Calculated properties

tetragonal ULi$_4$O$_5$ (I4/m, tetragonal) by r2SCAN meta-GGA => electronic permittivity by r2SCAN 3.97
rhombohedral LiSbF$_6$ (R$\bar{3}$, rhombohedral) by HSE06 hybrid DFT => theoretical band gap 7.8 eV
tetragonal SnNb$_3$H$_2$ (P4$_2$/mmc, tetragonal) by r2SCAN meta-GGA => density 8.31 g/cm³, energy above competing phases -13 meV/atom, cohesive energy 4.83 eV/atom, states at Fermi level 0.31 per eV per atom
hexagonal ZnLiSb by r2SCAN meta-GGA => density-of-states mass of the electrons 0.94 mₑ, electron mass in the lightest direction 0.22 mₑ, electron mass in the heaviest direction 0.73 mₑ, electrons' distance to the next band at their edge 0.48 eV, density-of-states mass of the holes 0.50 mₑ, hole mass in the lightest direction 0.10 mₑ
tetragonal Pd$_2$CaGe$_2$ (I4/mmm, tetragonal) by r2SCAN meta-GGA => density 7.05 g/cm³, energy above competing phases -35 meV/atom, cohesive energy 4.34 eV/atom, states at Fermi level 0.50 per eV per atom
orthorhombic Ga$_6$Ba (Cmmm, orthorhombic) by r2SCAN meta-GGA => width of the hyperbolic range of photon energy 0.00 eV, chroma C* 1, lightness L* 89, redness a* 0.00, yellowness b* 1, least plasma energy over polarisations 4.83 eV
Sc2ZrO5 (P-1) by DFT-LDA (remark: without LO-TO splitting) => top optical phonon 728 cm-1
monoclinic Nb$_2$O$_3$Br$_3$ (C2, monoclinic) by HSE06 hybrid DFT => theoretical band gap 1.6 eV
hexagonal AlW$_2$VC$_2$ (P6$_3$/mmc, hexagonal) by r2SCAN meta-GGA => volume 12 Å³/atom
rhombohedral ZnCd$_2$TeO$_6$ (R3, rhombohedral) by r2SCAN, averaged at 300 K => mean hole mass 4.83 mₑ
hexagonal ZnNaP (P6$_3$/mmc, hexagonal) by r2SCAN meta-GGA => electronic permittivity 7.94
cubic AlPdMgSc (F$\bar{4}$3m, cubic) by DFT (PBEsol) => energy of formation -0.6 eV/atom